Simulation summary

Crystal  System  Method  Remark  Reverse barrier (from the adsorbed products) [eV]
H-terminated Si(001)-(2×1) with rebonded SB steps  reaction BH3(g) + H* → BH2* + H2(g) (exchange with a surface group; the two bonds swap partners) at a surface Si atom that is rebonded to a step, in-plane supercell area 4.73 nm²  ωB97M-V//r2SCAN+rVV10 with a CCSD(T) cluster correction  not checked against measurements; a higher saddle may lie on the way; other bonds change too; the saddle covers only a later part of the step  0.58
Ru(0001) bearing 4.0 terrace Cl per nm²  etch step *RuCl + *Cl → RuCl2(g) (the Ru is an adatom, and takes Cl from the terrace), 1.01 nm² slab cell  rev-vdW-DF2//r2SCAN+rVV10  not checked against measurements; a higher saddle may lie on the way; the product is barely a minimum  0.01